DFT results

AlPO4 (#82), Ga_{Al}, doped at 1 in 8, biaxially strained by -1% in the (001) plane by PBE0@PBE → calculated largest energy gap near the Fermi level 8.245 eV, calculated energy gap between occupied and unoccupied states 8.245 eV [measured: undoped AlPO4 (phase not stated): optical gap = 8.1 eV]
Ni6CoMn (#123), neutral N_{i}, 32-atom supercell, elemental reference states by MACE-MPA-0 (machine-learned potential) → energy of formation 0.38 eV